{"formula": "In6Al5GeP10Sb2", "sg": "Cm", "case": "large pair separation", "xc": "BEEF-vdW", "N(E) within ~0.4 eV of EF [states/eV per atom]": 0.118}
{"formula": "beta-W-type Nb3In", "case": "Pb on the In site (Pb_In), sublattice concentration 1/8", "xc": "DFT-LDA", "N(E) within ~0.4 eV of EF [states/eV per atom]": 1.270}
{"formula": "Ba4ZnAl", "sg": "P4/mmm", "case": "neutral antisite Al on the Zn sublattice (Al_Zn), 24-atom host supercell", "xc": "optB88-vdW", "N(E) within ~0.4 eV of EF [states/eV per atom]": 0.946}
{"formula": "W3Mo3Cr2N8", "sg": "P3m1", "case": "C on the N site (C_N) (site 8 of 8), 12.5% C substitution", "xc": "DFT-LDA", "N(E) within ~0.4 eV of EF [states/eV per atom]": 0.474}